According to revPBE, HfVO4(0 1 0) surface (Cmmm) (slab thickness = 10.0 Å) has a density of electronic states g(E) within roughly 0.2 eV on either side of the Fermi level of 0.339 states/eV per atom and a largest local spin magnetic moment μ_spin of 1.309 Bohr magnetons.
According to PBEsol, MnCuCdAl (P4mm) has a density of electronic states g(E) within roughly 0.2 eV on either side of the Fermi level of 0.415 states/eV per atom, a ⟨vF⟩ of 4.709 10⁵ m/s, a spin polarization near the Fermi level of -7.04 % and a largest local spin magnetic moment μ_spin of 2.662 Bohr magnetons.